DFT results

When one additional H atom incorporated in an amorphous Ta$_{50}$Si$_{20}$N$_{30}$ matrix (1.88, 1.91 and 1.95 Å from nearby tantalum atoms, at one cell's lowest-energy site) is calculated with r²SCAN (remark: a learned potential made the glass), the Bader charge on H is -0.60 e, the estimated partial volume per H atom is 1.6 Å3 and the maximum host-atom displacement d$_{max}$ (found for tantalum) is 0.07 Å.
We ran r²SCAN on a single H substituting for one O in amorphous Sn–Zn oxide of composition Sn:Zn = 1:2 (two H–Zn bonds (1.67 Å, 1.80 Å), first O neighbour of H at 2.68 Å, defect in the 0 charge state) (remark: a learned potential made the glass) and found that its Bader charge of H is -0.42 e.
We ran r²SCAN on the H interstitial in tetragonal MoSi$_{2}$ [#139] (lowest-energy site, H coordinated by 2 Si and 2 Mo) and found that its Bader charge on H is -0.61 e and its volume of the H atom's Bader basin is 3.8 Å3.